Simulation summary

crystal & space group & system & method & calculated E$_{gap}$ [eV] \\
\hline
Ga$_{2}$ScAl$_{3}$N$_{4}$P$_{2}$ & #8 & (001)-plane biaxial strain: -1% & r²SCAN & 0.30 \\
C$_{26}$H$_{12}$Cl$_{4}$GaTe$_{14}$ & #11 & - & r2SCAN+D3(BJ) & 0.00 \\